crystal & space group & theory & result & measured \\
\hline
PtCu2Y2SrBa2O10 & No. 12 & r2SCAN & electron effective mass along the b axis 9.0 m_e; electron effective mass along the a axis 19 m_e & - \\
TbPmTl2Se4 & No. 10 & r2SCAN+rVV10 & electron effective mass along the a axis 0.48 m_e; electron effective mass along the b axis 0.66 m_e; electron effective mass perpendicular to the ab plane 6.1 m_e & - \\
Ga2Mg2BaN4 & No. 8 & r2SCAN & electron effective mass along the b axis 0.24 m_e; electron effective mass in a direction tilted 8 degrees from the a axis 0.26 m_e; electron effective mass along a direction 8° from the reciprocal axis c* 0.28 m_e & - \\
Si2BP & No. 122 & r2SCAN & conduction-band effective mass parallel to the ab plane 0.23 m_e; electron effective mass along the c axis 2.0 m_e & - \\
zinc oxide (ZnO) & No. 87 & r2SCAN & conduction-band effective mass parallel to the ab plane 0.27 m_e; electron effective mass along the c axis 0.28 m_e & ZnO (wurtzite, P63mc): electron mass 0.247 m_e (in the basal plane, bare band mass at conduction band minimum, method of four coefficients), electron mass 0.28 m_e (along c, 300 K) \\
Pu2Si2O7 & No. 12 & r2SCAN & electron effective mass along the b axis 11 m_e; electron m* at 24° relative to [101] 39 m_e & - \\
MgSeO3·6H2O & No. 146 & r2SCAN+rVV10 & conduction-band effective mass parallel to the ab plane 4.2 m_e; electron effective mass along the c axis 1.7 m_e & - \\
Li2CdUCl8 & P2/m & r2SCAN+U & electron m* at 2° relative to [101] 3.2 m_e & - \\
VCaRbS4 & No. 11 & r2SCAN+rVV10 & electron effective mass along the b axis 0.93 m_e; electron effective mass in a direction tilted 10 degrees from the a axis 2.5 m_e; electron effective mass along a direction 10° from the reciprocal axis c* 5.7 m_e & - \\
CrSrF5 & No. 15 & r2SCAN+U & electron effective mass along the c axis 0.75 m_e; electron effective mass along the b axis 14 m_e & - \\
V2NaKO6 & No. 15 & r2SCAN & electron effective mass along a direction 6° from the reciprocal axis c* 8.5 m_e; electron effective mass along the b axis 17 m_e; electron effective mass in a direction tilted 6 degrees from the a axis 38 m_e & - \\
Bi2AgCsO4 & No. 12 & r2SCAN+rVV10 & electron effective mass along the b axis 0.60 m_e; effective electron mass at 12° to the c direction 0.71 m_e; me* at 12° from the (100) plane normal 1.1 m_e & - \\
Al2SbP & No. 122 & r2SCAN+rVV10 & conduction-band effective mass parallel to the ab plane 0.29 m_e; electron effective mass along the c axis 0.62 m_e & - \\
C12H19NO3 & No. 1 & r2SCAN+rVV10 & electron m* at 4° relative to [110] 3.5 m_e; electron effective mass in a direction tilted 21 degrees from the a axis 12 m_e & - \\
K2Mg(SO4)2·2H2O & No. 2 & r2SCAN & electron m* at 12° relative to [111] 0.49 m_e; electron m* at 8° relative to [11−1] 0.52 m_e; electron effective mass in a direction tilted 15 degrees from the a axis 0.54 m_e & - \\
Cu4O9P2 & No. 62 & r2SCAN & electron effective mass along the a axis 2.5 m_e; electron effective mass along the b axis 2.8 m_e & - \\
LaHoH2I4 & P-6m2 & r2SCAN+rVV10 & conduction-band effective mass parallel to the ab plane 1.8 m_e; electron effective mass along the c axis 4.4 m_e & - \\
α-ruthenium tetraphosphide & No. 14 & r2SCAN & electron effective mass along the b axis 0.50 m_e; electron effective mass in a direction tilted 4 degrees from the a axis 0.64 m_e; electron effective mass along a direction 4° from the reciprocal axis c* 2.5 m_e & - \\
GaAgKF6 & No. 5 & r2SCAN & electron effective mass along the b axis 11 m_e; me* at 12° from the (100) plane normal 17 m_e & - \\
GeVO4 & No. 82 & r2SCAN+U & conduction-band effective mass parallel to the ab plane 19 m_e; electron effective mass along the c axis 5.4 m_e & - \\
C10H8N2 & No. 14 & r2SCAN+rVV10 & me* at 16° from the (100) plane normal 2.6 m_e; effective electron mass at 16° to the c direction 5.7 m_e; electron effective mass along the b axis 8.5 m_e & - \\
strontium cobalt tungstate (Sr2CoWO6) & No. 12 & r2SCAN+U & electron effective mass along the b axis 0.98 m_e; electron effective mass along a direction 19° from the reciprocal axis c* 1.9 m_e & - \\
NpLi7Se6 & No. 146 & r2SCAN & conduction-band effective mass parallel to the ab plane 4.0 m_e; electron effective mass along the c axis 13 m_e & - \\
TaLi6RbO6 & No. 166 & r2SCAN & conduction-band effective mass parallel to the ab plane 3.6 m_e; electron effective mass along the c axis 3.1 m_e & - \\
cotunnite-type stannous chloride & - & r2SCAN+rVV10 & electron effective mass along the b axis 0.42 m_e; electron effective mass along the a axis 1.8 m_e; electron effective mass along the c axis 1.9 m_e & - \\
CuSbP2O8 & No. 11 & r2SCAN & electron effective mass along the b axis 0.37 m_e; electron m* at 17° relative to [10−1] 3.4 m_e; electron m* at 21° relative to [101] 5.2 m_e & - \\
NpHCl6 & No. 2 & r2SCAN+rVV10 & electron m* at 8° relative to [1−11] 10 m_e; electron m* at 14° relative to [111] 26 m_e & - \\
Hg2SiS4 & No. 121 & r2SCAN+rVV10 & conduction-band effective mass parallel to the ab plane 0.19 m_e; electron effective mass along the c axis 0.32 m_e & - \\
MoDyO4Cl & No. 12 & r2SCAN & electron effective mass in a direction tilted 26 degrees from the a axis 1.2 m_e; electron effective mass along the b axis 1.4 m_e; electron effective mass along a direction 26° from the reciprocal axis c* 2.1 m_e & - \\
C10H12Br2CuN4O2 & No. 2 & r2SCAN+rVV10 & electron effective mass along the a axis 31 m_e & - \\
CeRaN2 & No. 194 & r2SCAN & conduction-band effective mass parallel to the ab plane 0.66 m_e; electron effective mass along the c axis 0.71 m_e & - \\
Ga3In2As3S3 & No. 25 & r2SCAN+rVV10 & electron effective mass along the a axis 0.12 m_e; electron effective mass along the c axis 0.15 m_e; electron effective mass along the b axis 0.15 m_e & - \\